Computed values

When V(N)^{0} in ZrCaN2 [#166] (28-atom cell, from the pure elements) is calculated with r2SCAN, the energy of formation is 3.79 eV.
We ran SevenNet-0+D3(BJ) (machine-learned potential) on V(N)^{0} in Be2BaN2 [#140] (30-atom cell, from the pure elements) and found that its energy of formation is 4.29 eV.
We ran r2SCAN on V(Ni)^{0} (site 2 of 3) in Ni3Fe4 [#2] (28-atom cell, Fe-rich) and found that its energy of formation is 1.91 eV.
We ran PBEsol on V(In)^{0} in InAgAu [#107] (27-atom cell, from the pure elements) and found that its energy of formation is 0.96 eV.
When Cu(i)^{0} in Cu8AgSe6 [#148] (30-atom cell, from the pure elements) is calculated with HSE06 (remark: doubtful: it includes the strain energy of another functional's geometry), the energy of formation is -0.20 eV.
When V(Ni)^{0} in Sn2RhNiLa [#129] (30-atom cell, from the pure elements) is calculated with MACE-MPA-0 (machine-learned potential), the energy of formation is 0.79 eV.
We ran LDA on a neutral Ti-on-Al antisite in Ti2Al [P63/mmc] (36-atom cell, Al-rich) (remark: doubtful: it includes the strain energy of another functional's geometry) and found that its energy of formation is 1.73 eV.
When V(O)^{0} (site 2 of 4) in EuRbS2O8 [#15] (48-atom cell, from the pure elements) is calculated with r2SCAN, the energy of formation is 2.68 eV.
When H(i)^{0} in Ge2OF4 [#9] (28-atom cell, from the pure elements) is calculated with HSE06 (remark: doubtful: it includes the strain energy of another functional's geometry), the energy of formation is 0.83 eV.
When H(i)^{0} in AlFeLa2O6 [#148] (40-atom cell, from the pure elements) is calculated with HSE06 (remark: not the ground state; doubtful: it includes the strain energy of another functional's geometry), the energy of formation is 1.42 eV.
We ran MACE-MPA-0 (machine-learned potential) on Ti(Ta)^{0} in FeTaTi2 [#123] (32-atom cell, from the pure elements) and found that its energy of formation is -0.17 eV.
We ran r2SCAN on Vac(H)^{0} (site 1 of 2) in RbH4VO2F4 [#15] (24-atom cell, from the pure elements) and found that its energy of formation is 1.08 eV.
When V(Zn)^{0} (site 4 of 4) in ordered Sr0.25Ca0.75Zn2 [#156] (36-atom cell, from the pure elements) is calculated with r²SCAN+SOC (remark: doubtful: it includes the strain energy of another functional's geometry), the energy of formation is 0.97 eV.
When V(I)^{0} (site 1 of 2) in NiSc7I12 [#148] (40-atom cell, from the pure elements) is calculated with HSE06 (remark: doubtful: it includes the strain energy of another functional's geometry), the energy of formation is 3.29 eV.
We ran PET-OMat-S (machine-learned potential) on a neutral W vacancy (site 1 of 3) in TaW3Mo3N7 [Cm] (42-atom cell, from the pure elements) and found that its energy of formation is -1.43 eV.
When V(N)^{0} (next to 2 Co) in NiCoCa2N2 [#47] (24-atom cell, from the pure elements) is calculated with r2SCAN, the energy of formation is 2.93 eV.